Simulation summary

Task: estimate the PBE0 result for Cs₂Rb₃KTa₂O₈ (No. 1).
Answer: calculated band-gap energy 5.9 eV

Q: What does r2SCAN+rVV10 give for Nb₂SiTe₄ (No. 14) (temperature: 300)?
A: The lattice thermal conductivity along the c axis at 300 K (BTE, r2SCAN) is 18.14 W/m·K.

In experiments on LiVO3 (monoclinic, C2/c), the density is 3.0005 g/cm³.
Task: estimate the r²SCAN result for LiVO₃ (No. 9).
Answer: crystal density 2.31 g/cm^3, energy above the lowest-energy combination of other phases 27 meV/atom and cohesive energy 5.44 eV/atom

Task: estimate the r²SCAN result for Na₂CuAsSe₂S₂ (No. 5).
Answer: modulus of rigidity (G) 12 GPa and modulus of elasticity 31 GPa

Task: estimate the HSE06+D3 result for Zn₂GeSiAs₄ (No. 121).
Answer: magnetic moment per atom 0.0 Bohr magnetons per atom

Q: What does r²SCAN give for CePd6O8 (Fm-3m)?
A: The magnetic moment per atom is 0.0 Bohr magnetons per atom.

Q: What does r2SCAN+rVV10 give for La₃As₂Se (No. 71)?
A: The E_f is -2.0 eV/atom.

Task: estimate the r²SCAN result for LaAgMgTeO6 (P21).
Answer: calculated minimum direct band gap 2.72 eV

Task: estimate the r²SCAN result for MgCd₂V₂O₈ (No. 14).
Answer: cell volume per atom 14 Å³ per atom

Q: What does r2SCAN+U give for Cs₂Cu₂Mo₃O₁₂ (No. 19)?
A: The cell volume per atom is 17 Å³ per atom.

Q: What does r2SCAN+rVV10 give for the (10-1) surface of TlInGaI3 (P21/m)?
A: The surface energy γ is 0.2 J m⁻².

Q: What does r2SCAN+rVV10 with independent particles and HSE06's gap give for MgP₄Te (No. 7) (gap: HSE06, wavelength: 589, thickness: 500)?
A: The difference in optical absorption threshold between polarizations is 1.55 eV, the linear absorption coefficient at a wavelength of 589 nm is 3.36 per μm, the photovoltaic efficiency limit for an absorber thickness of 500 nm is 22.9 % and the independent-particle electronic dielectric constant is 8.47.

Q: What does Boltzmann equation in r2SCAN+U give for HgFe2O4 (Fd-3m) (temperature: 300, grain: 50) (remark: without scattering by spins)?
A: The directionally averaged κ_L at 300 K (BTE, r2SCAN+U) is 3.64 W/m·K, the κ_lat along the lowest-conductivity axis (T = 300 K, BTE, r²SCAN+U) is 3.64 W/m·K, the lattice thermal conductivity anisotropy κ_max/κ_min at 300 K (r2SCAN+U, BTE) is 1.00 and the average lattice thermal conductivity at 300 K for a grain size of 50 nm (r2SCAN+U) is 2.7 W/m·K.

Task: estimate the r²SCAN result for the (110) face of CdTi₂O₅ (No. 63).
Answer: surface energy γ 0.8 J m⁻²

Q: What does Boltzmann equation in r2SCAN+rVV10 give for Cu₃AsS₃ (No. 161) (temperature: 300)?
A: The mean fractional phonon linewidth at T = 300 K from r²SCAN Boltzmann transport calculations is 8.46 %.

Q: What does r²SCAN give for NdY2Ta3O12 (C2/c)?
A: The electronic part of the relative permittivity (ε_el) is 4.29, the lowest optical phonon frequency ω_opt(Γ) is 74 cm^-1, the highest zone-centre phonon wavenumber with the longitudinal-optical (LO) correction is 835 cm^-1, the lowest polar transverse optical phonon frequency ω_TO is 132 cm^-1 and the birefringence Δn at zero frequency is 1.95.

Q: What does HSE06 give for ordered GeSe₀.₂S₀.₈ (No. 160)?
A: The calculated band-gap energy is 0.5 eV.

Task: estimate the r2SCAN+U result for Nd₃Ni₂TaO₉ (No. 14) (remark: without scattering by spins).
Answer: average lattice thermal conductivity of the isotopically pure crystal at 300 K (BTE, r2SCAN+U) 2.72 W/m·K

Task: estimate the r2SCANh result for Mg2Ga2(CN2)5 (P-1).
Answer: calculated minimum direct band gap 4.12 eV and crystal density 3.07 g/cm^3

Task: estimate the r²SCAN result for Zr4BeB7 (P-6m2).
Answer: modulus of rigidity (G) 224 GPa and modulus of elasticity 505 GPa

Task: estimate the PBEsol result for Ta4Al2C5 (P-3m1).
Answer: E_f -0.4 eV/atom

Q: What does r2SCAN+rVV10 give for K3Bi2InS6 (R3m)?
A: The E_f is -0.9 eV/atom.

Task: estimate the time-dependent r2SCAN result for WReIrB₆ (No. 40).
Answer: energy loss at the strongest EEL peak by time-dependent density functional theory 26.9 eV

Task: estimate the r²SCAN result for HfSnO₄ (No. 47).
Answer: modulus of rigidity (G) 103 GPa and modulus of elasticity 267 GPa

Task: estimate the r²SCAN result for V₅PS₃ (No. 8) (remark: the magnetic order is undecided).
Answer: magnetic moment per atom 0.0 Bohr magnetons per atom

Q: What does r²SCAN give for Ni2BeAl (Fm-3m) (spin-orbit: if heavy)?
A: The lowest principal value of ρ_e-ph at 300 K from r2SCAN with any correction for spin-orbit interaction is 6.32 μΩ cm, the ratio of worst-direction to best-direction resistivity in r2SCAN, after any SOC correction is 1.00, the Ziman resistivity ρ_e-ph at T = 77 K (r²SCAN plus SOC correction, if any) is 0.86 μΩ cm, the d ln ρ_e-ph/dT at T = 300 K (r2SCAN, SOC-corrected where applicable) is 0.386 % per K, the Drude relaxation time at 300 K (r2SCAN, with any spin-orbit correction) is 14.5 fs and the ħω_p (r2SCAN, incl. any SOC correction) is 7.32 eV.

Q: What does r²SCAN give for NaMoO₂ (No. 2)?
A: The crystal density is 5.93 g/cm^3, the energy above the lowest-energy combination of other phases is 15 meV/atom and the cohesive energy is 5.04 eV/atom.

Task: estimate the HSE06 result for CaBeF4 (I41/a) (temperature: 300).
Answer: c-axis κ_l at T = 300 K obtained by solving the BTE at the HSE06 level 3.00 W/m·K

Q: What does Meep, on r2SCAN+U with the gap of HSE06 give for B-V₂O₅ (No. 15)?
A: The wire-grid polarizer extinction ratio at 248 nm is 43.4 dB and the transmission of the wire grid at 248 nm is 41 %.

Task: estimate the r2SCAN+U result for Sr₆PbFe₄O₁₀Br₄Cl₂ (No. 115).
Answer: cell volume per atom 19 Å³ per atom

Q: What does PBEsol, with HSE06's band energies give for MgSnN₂ (No. 122)?
A: The acoustic-mode share of the resistance to electron transport, to the nearest 5 percent is 25 %, the electron transport lifetime τ_tr is 140 fs, the μ_e (best axis, full e–ph matrix elements) is 1300 cm² V⁻¹ s⁻¹, the magnitude of the Seebeck coefficient at an electron concentration of 10¹⁸ cm⁻³ in that model is 250 uV/K, the electron density-of-states effective mass (HSE06) is 0.19 m0 and the μ_n in the basal plane of a hexagonal, trigonal or tetragonal structure is 1300 cm² V⁻¹ s⁻¹.

Q: What does HSE06 with spin-orbit coupling give for K₄Pd₂PoSe₂S (No. 8)?
A: The HSE06 spin-splitting energy ΔE at the CBM is 133 meV, the valley splitting energy at the top of the valence band with the HSE06 hybrid functional is 0.000 meV and the offset of the smallest direct gap above the band gap from the HSE06 hybrid functional with spin-orbit interaction is 0.42 eV.